Calculated properties

We ran r2SCAN+rVV10 on cristobalite-type BAsO4 (space group I-4) and found that its electron DOS mass is 0.63 m₀, its hole density-of-states effective mass is 8.69 m₀, its smallest vertical gap to the next band up among states near the conduction band edge is 2.93 eV, its minimum directional electron effective mass is 0.60 m₀, its largest principal value of the conduction-band effective mass tensor is 0.68 m₀ and its splitting between the spin-up and spin-down conduction band minima is 0.00 eV.
When MgCdZn2S4 (space group I-42m) is calculated with r2SCAN+rVV10, the electron DOS mass is 0.22 m₀, the hole density-of-states effective mass is 2.30 m₀, the smallest vertical gap to the next band up among states near the conduction band edge is 1.16 eV, the minimum directional electron effective mass is 0.22 m₀, the largest principal value of the conduction-band effective mass tensor is 0.23 m₀ and the splitting between the spin-up and spin-down conduction band minima is 0.00 eV.